Calculated properties

Calculations on Ti₃Cd₂ intermetallic in No. 166 (in the Ti₃Al₂ lattice) with PBEsol+DMFT yield a largest local d moment surviving at long times in the paramagnet of 0.500 μ_B, a maximum instantaneous local moment of a d shell of 1.782 μ_B and a mass enhancement m*/m of 1.436.